Calculations on the carbon–vacancy pair in Si (charge +1, spin 1/2, about C3v symmetry, nucleus: Si with 3 Si at 2.34 to 2.37 Å, 4.34 Å from the atom with the most spin, mean of 3 alike) with DD-PBE0 on HSE06 geometries (remark: sensitive to the k-mesh; rough, as it's sensitive to the k-mesh; the isotropic part lacks core polarization) yield a Si-29 contact hyperfine constant of -4.69 MHz and an anisotropic ²⁹Si hyperfine constant b (A∥ = a + 2b) of -1.45 MHz.
With hybrid DFT (HSE06), we obtain for a pair made of a silicon vacancy and oxygen in an interstitial position in beta-Si3N4 (space group P6_3/m, No. 176) (charge -3, spin 1/2, about Cs symmetry, nucleus: Si with 4 N at 1.72 to 1.74 Å, 4.1 Å from the atom with the most spin, mean of 2 alike) (remark: the isotropic part lacks core polarization) a Si-29 contact hyperfine constant of -1.06 MHz and an anisotropic ²⁹Si hyperfine constant b (A∥ = a + 2b) of -0.39 MHz.
Calculations on Al on Si's site next to interstitial F in α-quartz SiO2 (space group P3221) (charge +1, spin 1/2, about C1 symmetry, nucleus: Si with 4 O at 1.60 to 1.62 Å, 3.63 Å from the atom with the most spin) with PBEsol on HSE06 geometries (remark: a lower, rearranged state exists; HSE06, which gave the structure, may spread the hole too far; the isotropic part lacks core polarization) yield a Si-29 contact hyperfine constant of 9.79 MHz and an anisotropic ²⁹Si hyperfine constant b (A∥ = a + 2b) of -0.42 MHz.
With PBEsol on HSE06 geometries, we obtain for interstitial Si in 4H-SiC (space group P63mc) (4H polytype, charge -1, spin 1/2, about C1 symmetry, nucleus: Si with 4 C at 1.79 to 1.89 Å, 2.82 Å from the atom with the most spin) (remark: this charge is never the stable one; the isotropic part lacks core polarization) a Si-29 contact hyperfine constant of -17.8 MHz and an anisotropic ²⁹Si hyperfine constant b (A∥ = a + 2b) of -1.88 MHz.